We ran DFT-HSE06 on a fluorine interstitial paired with nitrogen on the oxygen site in baddeleyite (ZrO2) (charge -1, spin 1/2, on the O site with 3 Zr at a mean 2.09 Å, about C1 symmetry, nucleus: Zr with 6 O at 2.07 to 2.35 Å, 1 N at 2.13 Å and 1 F at 2.54 Å, 2.13 Å from the atom with the most spin) (remark: this charge is never the stable one; the isotropic part lacks core polarization) and found that its ⁹¹Zr anisotropic hyperfine coupling constant b (A∥ = a + 2b) is -2.03 MHz.